| Compound | Space group | Method | Result |
|---|---|---|---|
| HfTaW2O8 (hafnium tantalum tungsten oxide) | P-1, #2 | GGA-PBEsol | avg. distance from Ta to its 6 NNs 2.038 Å |
| TaNbC2 | C2/m | GGA-PBEsol | avg. distance from Ta to its 6 NNs 2.215 Å |
| TaVSb2O10 | Cm, #8 | GGA-PBEsol | avg. distance from Ta to its 6 NNs 1.995 Å; avg. distance from V to its 6 NNs 1.915 Å |
| tantalum tetrachloride | C2/m, #12 | PBE+D3(BJ) | avg. distance from Ta to its 6 NNs 2.421 Å |
| ordered VTa0.5Nb0.5O4 | Imm2, #44 | GGA-PBEsol | avg. distance from Ta to its 6 NNs 1.993 Å |
| yttrium tantalate | P2_1/c, #14 | GGA-PBEsol | avg. distance from Ta to its 6 NNs 1.998 Å |
| ordered HfTa0.5Nb0.5Te4 | C2/m, #12 | r2SCAN+D3(BJ) | avg. distance from Ta to its 6 NNs 2.809 Å; avg. distance from Nb to its 6 NNs 2.820 Å |
| Sc2TaNbO8 | Cm | GGA-PBE | avg. distance from Ta to its 6 NNs 2.008 Å; avg. distance from Nb to its 6 NNs 2.008 Å |
| NbMoTaVS8 | Pmmm, #47 | GGA-PBE | avg. distance from Ta to its 6 NNs 2.450 Å |
| LaYTa2O8 | P2 | GGA-PBE | avg. distance from Ta to its 6 NNs 2.037 Å |
| KLiTa2O6 | C2 | GGA-PBEsol | avg. distance from Ta to its 6 NNs 1.994 Å |
| TaVNb2O10 | Cm | r²SCAN | avg. distance from Ta to its 6 NNs 1.975 Å; avg. distance from V to its 6 NNs 1.928 Å |